DFT results

- InGa2P3 in Imm2: HSE06@PBE calculated band-gap energy 2.10 eV